formula, space group, system, method, "shortest K–As bond length, q = -1 [Å]", "K off-site displacement, q = -1 [Å]", "shortest K–As bond length, q = -2 [Å]", "K off-site displacement, q = -2 [Å]"
ordered In0.25Al0.75As, "P-43m, No. 215", "K_In, ordered phase of the alloy", DD-RSH-CAM, 2.82, 0.57, 2.89, 0.60